DFT results

When InZn2Y3 in #123 is calculated with r2SCAN meta-GGA, the shear modulus μ is 36.2 GPa, the elastic modulus is 91.5 GPa, the Poisson's ratio ν is 0.26, the density ρ is 5.94 g/cm^3, the B is 64.6 GPa and the A^U is 1.1. We ran r2SCAN+rVV10 on C15H12F2N4O in P-1 and found that its mean net atomic charge of C from Bader analysis is 0.28 e, its mean net atomic charge of H from Bader analysis is 0.15 e, its mean net atomic charge of O from Bader analysis is -1.26 e, its mean net atomic charge of N from Bader analysis is -0.82 e and its mean net atomic charge of F from Bader analysis is -0.70 e. We ran r2SCAN+rVV10 on CaSr2Cl6 in #136 and found that its basal-plane hole effective mass is 2.6 m₀ and its hole effective mass along the c axis is 3.0 m₀. When GaHfPt2 in #194 is calculated with r2SCAN meta-GGA, the Ga 4p orbital occupancy per atom is 2.4 and the centre of gravity of the occupied Ga 4p states with respect to the Fermi energy is -3.76 eV. When Y2Ni4Sn3 in Cmce is calculated with r2SCAN meta-GGA, the Y 4d orbital occupancy per atom is 2.2, the centre of gravity of the occupied Y 4d states with respect to the Fermi energy is -2.59 eV, the Ni 3d orbital occupancy per atom is 8.9, the centre of gravity of the occupied Ni 3d states with respect to the Fermi energy is -1.91 eV, the Sn 5s orbital occupancy per atom is 1.4 and the centre of gravity of the occupied Sn 5s states with respect to the Fermi energy is -8.19 eV. We ran r2SCAN meta-GGA on Al2La6SiS14 in #143 and found that its La 5d orbital occupancy per atom is 1.7, its La 4f orbital occupancy per atom is 0.2, its normalized first moment of the occupied La 4f projected density of states about the VBM is -1.44 eV, its Al 3p orbital occupancy per atom is 1.7, its Si 3p orbital occupancy per atom is 2.2 and its S 3p orbital occupancy per atom is 4.7. When Na2KAt3 in #139 is calculated with r2SCAN+rVV10, the E_f is -1.31 eV per atom. We ran r2SCAN meta-GGA on PuCuAgS3 in #2 and found that its Ag 4d orbital occupancy per atom is 9.8, its centre of gravity of the occupied Ag 4d states with respect to the Fermi energy is -4.06 eV, its Cu 3d orbital occupancy per atom is 9.6, its centre of gravity of the occupied Cu 3d states with respect to the Fermi energy is -2.52 eV, its Pu 6d orbital occupancy per atom is 2.3 and its Pu 5f orbital occupancy per atom is 5.2. We ran r2SCAN meta-GGA on Pt2PuBaAs2 in #164 and found that its E_f is -1.19 eV per atom. When In3Zr2Hf3 in #47 is calculated with r2SCAN meta-GGA, the ρ × λ (worst axis) is 24.3 ×10⁻¹⁶ Ω m². When ordered GeTe0.5Se0.5 in #160 is calculated with r2SCAN+rVV10, the ΔE(VB1–VB2) is 1.41 eV. When AuAgPdCa in #119 is calculated with r2SCAN meta-GGA, the energy width ΔE of the hyperbolic window is 0.00 eV and the mean imaginary dielectric constant ε₂ due to interband transitions at wavelengths of 800 to 2500 nm is 23.